DFT results

SiO2(101) (α-cristobalite, 4.9 single silanols/nm²), reaction O-SiCl3* + N2H4 → O-SiCl2(NHNH2)* + HCl (co-reactant's ligand exchange; following O-H* + SiCl4 → O-SiCl3* + HCl; the grafted Si is bonded to one O of the surface), 1.63 nm² cell by HSE06-D3(BJ)//r²SCAN+rVV10 (remark: r2SCAN+rVV10 missed its lab check on barriers; a lower path may exist) → energy barrier relative to the adsorbed reactants 0.78 eV, saddle-point energy relative to the reactant asymptote -0.21 eV, E(TS) − E(adsorbed products) 0.20 eV, overall activation energy (maximum energy increase from any state to any later state, including desorption) 1.04 eV